Calculated properties

rev-vdW-DF2 predicts that SiI<sub>2</sub>N(CH<sub>3</sub>)<sub>2</sub>(ads) → SiIN(CH<sub>3</sub>)<sub>2</sub>(ads) + I(ads) on HfSi(210) (Si termination, b < c < a setting) (remark: not checked against measurements) has a ΔE<sub>r</sub> (each adsorbed species calculated separately) of -0.41 eV.